Crystal; Space group; Case; experiment; Functional; Remark; Result
orthorhombic Si₅C; Imm2; at 4.5 gigapascals; -; GGA-PBEsol; doubtful; "electron-phonon coupling constant λ 0.223; conduction-electron mean free path at room temperature 11.78 nm"
orthorhombic InMgZr₂; Cmmm; -; -; r²SCAN; -; "electron-phonon coupling constant λ 0.287; conduction-electron mean free path at room temperature 7.432 nm"
orthorhombic GaZnTiAl; Pmmm; -; -; r²SCAN; -; "electron-phonon coupling constant λ 0.159; conduction-electron mean free path at room temperature 20.72 nm"
monoclinic MoTaGe₂Si₂; C2/m; -; -; r²SCAN; -; "electron-phonon coupling constant λ 0.261; conduction-electron mean free path at room temperature 10.51 nm"
monoclinic Nb₃Ta; P2/m; cell parameters taken from TaMo₃; -; r²SCAN; -; "electron-phonon coupling constant λ 1.164; conduction-electron mean free path at room temperature 3.128 nm"
orthorhombic NiCu₃; Pmm2; cell parameters taken from Cu₃Al; -; GGA-PBEsol; -; "electron-phonon coupling constant λ 0.125; conduction-electron mean free path at room temperature 21.45 nm"
orthorhombic TiW₂; Cmmm; -; -; r²SCAN; -; "electron-phonon coupling constant λ 0.668; conduction-electron mean free path at room temperature 4.385 nm"
orthorhombic InLa₂Si; Amm2; -; -; r²SCAN; -; "electron-phonon coupling constant λ 0.558; conduction-electron mean free path at room temperature 2.274 nm"
La3YS4; Cmmm; -; -; r²SCAN; -; "electron-phonon coupling constant λ 0.493; conduction-electron mean free path at room temperature 5.644 nm"
cubic PdIrHfSc; F4̄3m; -; -; r²SCAN; -; "electron-phonon coupling constant λ 0.530; conduction-electron mean free path at room temperature 5.407 nm"
cubic Cu₄ZnRh; F4̄3m; cell parameters taken from RhAuCu₄; -; GGA-PBEsol; -; "electron-phonon coupling constant λ 0.353; conduction-electron mean free path at room temperature 6.822 nm"
orthorhombic NbW₂; Cmmm; -; -; r²SCAN; -; "electron-phonon coupling constant λ 0.202; conduction-electron mean free path at room temperature 22.22 nm"
orthorhombic Zr₂InScC₄; Cmmm; cell parameters taken from ScInZr₂N₄; -; GGA-PBEsol; -; "electron-phonon coupling constant λ 0.425; conduction-electron mean free path at room temperature 6.289 nm"
cubic Pd; Fm3̄m; +1.6% equibiaxial strain in (110); -; r²SCAN; -; "electron-phonon coupling constant λ 0.413; conduction-electron mean free path at room temperature 7.371 nm"
cubic TiWTa₂; Fm3̄m; cell parameters taken from Ta₂WRu; -; r²SCAN; -; "electron-phonon coupling constant λ 0.992; conduction-electron mean free path at room temperature 2.664 nm"
Zr3Ga; Pm-3m; -; -; r²SCAN; doubtful: two programs disagree under PBEsol; electron-phonon coupling constant λ 0.466
inverse perovskite InSc₃N; -; -; -; r²SCAN; -; "electron-phonon coupling constant λ 0.171; conduction-electron mean free path at room temperature 9.785 nm"
TiWNiAl; F-43m; -; -; GGA-PBEsol; doubtful; "electron-phonon coupling constant λ 1.029; conduction-electron mean free path at room temperature 1.246 nm"
orthorhombic WNb₂HfP₄; Pmm2; -; -; GGA-PBEsol; doubtful; "electron-phonon coupling constant λ 0.245; conduction-electron mean free path at room temperature 7.359 nm"
A15 PtTa₃; -; -; -; GGA-PBEsol; doubtful; "electron-phonon coupling constant λ 2.078; conduction-electron mean free path at room temperature 0.793 nm"
fcc Au; -; under uniaxial strain of +3% in the [110] direction, other dimensions fixed; unstrained Au (Fm-3m): electron–phonon coupling constant = 0.13 (femtosecond pump-probe reflectivity); r²SCAN; -; "electron-phonon coupling constant λ 0.260; conduction-electron mean free path at room temperature 24.59 nm"
orthorhombic SnTaTi₂; Ama2; -; -; GGA-PBEsol; doubtful; "electron-phonon coupling constant λ 1.357; conduction-electron mean free path at room temperature 0.798 nm"
tetragonal IrO₂; P4₂/mnm; under uniaxial strain of +2% in the [110] direction, other dimensions fixed; -; r²SCAN; -; "electron-phonon coupling constant λ 0.171; conduction-electron mean free path at room temperature 14.31 nm"
ScMo5; Cmmm; -; -; r²SCAN; -; "electron-phonon coupling constant λ 0.285; conduction-electron mean free path at room temperature 12.13 nm"